r2SCAN+rVV10 run on hexagonal Hf₆CrSn₂ (P6̄2m) finished: density of states within about 0.2 eV of the Fermi level = 0.790 states/eV per atom